F-covered Mo(110) (0.9 F atoms per nm² on the terrace), etch step *MoF3 + *F → MoF4(g) (the Mo is an adatom, and takes F from the terrace), 1.12 nm² surface cell by RPBE//r2SCAN+rVV10 (remark: not checked against measurements; a structure isn't fully relaxed) → reaction energy to the adsorbed product in its lowest form found -0.28 eV
SiCl(CH₃)₂(ads) → Si(CH₃)₂(ads) + Cl(ads) on the Cu(111) surface by rev-vdW-DF2 (remark: not checked against measurements) → ΔE of reaction with adsorbates at infinite separation 0.16 eV
SiHI(ads) → SiH(ads) + I(ads) on NiSi(010) (Ni/Si termination, b < a < c) by optB88-vdW//rev-vdW-DF2 (remark: not checked against measurements) → ΔE of reaction with adsorbates at infinite separation -0.28 eV
Si₃₀C₁₀O₅₅H₃₀ model of organosilicate glass (SiCOH) with a methyl-to-silicon ratio of 1:3, reaction Si-O + H2O → Si-OH + H-O of one molecule with one Si-O bond, for cleavage of one 1.62 Å bond selected for a low transition-state energy, where the attacked Si has 4 O neighbors and the departing O has 2 Si neighbors, with an Si–O–Si angle of 122° by r2SCAN+rVV10 (remark: this method missed its lab check on reaction energies; the glass is a bond-switching model) → energy of reaction from the separated gas molecule and glass, negative when energetically favored -0.31 eV
C₂H₆* dissociation to C₂H₅* + H* on the Ti₅Si₃(0001) surface exposing both Si and Ti by r2SCAN+rVV10//rev-vdW-DF2 (remark: not checked against measurements; run without spin, with rev-vdW-DF2's change with spin added; the program warned about an electronic state) → ΔE of reaction with adsorbates at infinite separation -2.01 eV
H-covered GaN(0001), with one Al atom in the nearest like top site that isn't bonded to the site, reaction H* + H* → H2(g) (recombinative desorption) at two neighbouring top atoms (Ga-H and Ga-H), three-quarters of the surface atoms H-terminated, A = 1.05 nm² per cell by HSE06-D3(BJ)//r2SCAN+rVV10 (remark: not checked against measurements) → ΔE_rxn (separated products) 2.55 eV, reaction energy to the adsorbed products, before desorption 2.30 eV, desorption energy of the gaseous product 0.25 eV
bare TiN(100) surface, reaction SiMe2(NMe2)2 → C6H17N2Si* + H* (by C-H scission, with the H going to the surface's N; SiMe2(NMe2)2 = bis(dimethylamino)dimethylsilane), 1.16 nm² supercell by r2SCAN+rVV10 (remark: not checked against measurements) → energy of the adsorbed products relative to the separated reactants -0.26 eV
the reaction CH2CCH2* → CH2CCH* + H* on Al/Rh-terminated RhAl(110) by r2SCAN+rVV10//rev-vdW-DF2 (remark: not checked against measurements) → ΔE of reaction with adsorbates at infinite separation -0.46 eV
cleavage of hydrogen from surface-bound CH₂CNH, with CH₂CN and H both staying adsorbed, on CoSi₂(111) terminated by silicon by optB88-vdW//rev-vdW-DF2 (remark: not checked against measurements) → ΔE of reaction with adsorbates at infinite separation 0.60 eV
amorphous SiO₂ with 4.1 OH per 100 Å² of surface, reaction OH* + ethanedithiol → C2H5S2* + H2O (ethanedithiol = 1,2-ethanedithiol), 1.45 nm² supercell by HSE06-D3(BJ)//r2SCAN+rVV10 (remark: not checked against measurements; one patch of a glass that a learned potential made; the slab has a lower form) → energy of the adsorbed products relative to the separated reactants -0.37 eV, net reaction energy with reactants and products at infinite separation 0.29 eV, reaction energy from the separated reactants to the separated products, with the surface annealed 0.09 eV, desorption energy of the gaseous by-product 0.65 eV
bare Ru(0001) surface, reaction Ru(tmm)(CO)3 → Ru(tmm)(CO)3* (between the inhibitors; Ru(tmm)(CO)3 = tricarbonyl(trimethylenemethane)ruthenium) at a full inhibitor layer of ethanol (bound by EtOH → C2H5O* + ½ H2; 5.7 per nm²), less one molecule per cell,, 1.57 nm² supercell by optB88-vdW//r2SCAN+rVV10 (remark: not checked against measurements; the inhibitors move aside, over an unknown barrier) → energy of the adsorbed products relative to the separated reactants -1.34 eV
formation of SiH* and dmap* from SiHOCH(CH₂N(CH₃)₂)(CH₃)* on the Ni-terminated (100) facet of δ-Ni₂Si (indexed with b < a < c), dmap: 1-dimethylamino-2-propoxide by r2SCAN+rVV10//rev-vdW-DF2 (remark: not checked against measurements) → ΔE of reaction with adsorbates at infinite separation -0.04 eV
otherwise H-covered In0.25Ga0.75N(0001), reaction NH2* + H* → NH3(g) (recombinative desorption) at two neighbouring top atoms (Ga-NH2 and Ga-H), H on three top atoms in four, 1.11 nm² cell by rev-vdW-DF2//r2SCAN+rVV10 (remark: not checked against measurements; one random arrangement of the alloy) → ΔE_rxn (separated products) 2.16 eV, reaction energy to the adsorbed products, before desorption 0.65 eV, desorption energy of the gaseous product 1.51 eV
the reaction chain-C6* → 2 CCC* on Al-terminated Al3Ti(110), chain-C6: a chain of bare carbon atoms by optB88-vdW//rev-vdW-DF2 (remark: not checked against measurements) → ΔE of reaction with adsorbates at infinite separation -2.00 eV
hydrogen-passivated (2×1) reconstruction of the silicon (001) surface, outside the reaction site, reaction SiHCl(g) → SiHCl* (addition to dangling bonds; the Si atom bridges the two sites) at the two atoms of one dimer (bare Ge and bare Ge), 2.36 nm² surface cell by RPBE//r2SCAN+rVV10 (remark: not checked against measurements; other bonds change too) → product energy referenced to the separated reactants -1.08 eV
the reaction BBB* → B2* + B* on Al-terminated Al3Ta(110) by optB88-vdW//rev-vdW-DF2 (remark: not checked against measurements) → ΔE of reaction with adsorbates at infinite separation 0.99 eV
Ge(100)-(2×1), with one OH and one H on each dimer, and every OH on the same side of the row, reaction O-H* + Hf(NEtMe)4 → O-Hf(NEtMe)3* + HNEtMe (first ligand exchange), 1.28 nm² cell by rev-vdW-DF2//r2SCAN+rVV10 (remark: not checked against measurements) → net reaction energy including product desorption, from separated reactants to separated products -1.54 eV, energy of the separated products relative to the separated reactants, at the best site found -1.54 eV, energy of reaction from isolated reactants to adsorbed products, before any product desorbs -2.01 eV, desorption energy of the gaseous product 0.48 eV
otherwise clean Si(001)-2×1, with one C atom just under the site, reaction PH2* → PH* + H* (decomposition of an adsorbed fragment; the group's H moves to a surface Si atom that is three or more bonds from its site, and its P atom bonds to a surface Si atom that is two bonds from its site) at the two atoms of one dimer (Si-PH2 and Si-H), 2.36 nm² cell by HSE06-D3(BJ)//r2SCAN+rVV10 (remark: not checked against measurements; the initial surface has a lower form) → E_rxn -1.46 eV, ΔE to the best-site product found -1.52 eV
bare Ir(111) surface, reaction SiH2Cl* → SiH2* + Cl* (further dissociation; following SiH2Cl2 → SiH2Cl* + Cl*; the grafted Si is bonded to two Ir of the surface), 1.02 nm² surface cell by RPBE//r2SCAN+rVV10 (remark: not checked against measurements; a ligand had already left the adsorbed group, unlike in the equation; the starting fragment isn't quite the equation's) → E_rxn 0.15 eV, ΔE to the best-site product found 0.13 eV
Al₂O₃ in the amorphous state, reaction Al-O + H2 → Al-H + H-O of one molecule with one Al-O bond, one bond chosen as representative, 1.83 Å long, coordination 5 O at the attacked Al and 3 Al at the leaving O, angles to the bond at that O 98° and 107° by r2SCAN+rVV10 (remark: this method missed its lab check on reaction energies; a learned potential made the glass; other bonds change too; the search is unsure in glasses with a metal) → energy of reaction from the separated gas molecule and glass, negative when energetically favored 1.60 eV
reaction Mo((CH3)3CN)2(NH3)* → Mo((CH3)3CN)(NH3)* + (CH3)3CN* on Mo/N-terminated β-Mo2N(001) by optB88-vdW//rev-vdW-DF2 (remark: this method puts whole depositions too far uphill; the program warned about an electronic state) → ΔE of reaction with adsorbates at infinite separation 0.58 eV
SiHF₂_ads → SiHF_ads + F_ads on silicon-terminated TiSi₂(111) with the C54 structure by RPBE//rev-vdW-DF2 (remark: not checked against measurements) → ΔE of reaction with adsorbates at infinite separation 0.09 eV
cleavage of chlorine from surface-bound MoOCl₂, with MoOCl and Cl both staying adsorbed, on Mo₃Si(110) terminated by silicon by r2SCAN+rVV10//rev-vdW-DF2 (remark: this method puts whole depositions too far uphill) → ΔE of reaction with adsorbates at infinite separation -0.09 eV
decomposition of surface-bound CH₂N to CH₂* and N* on Ru/Si-terminated CsCl-type RuSi (110) by optB88-vdW//rev-vdW-DF2 (remark: not checked against measurements) → ΔE of reaction with adsorbates at infinite separation 0.96 eV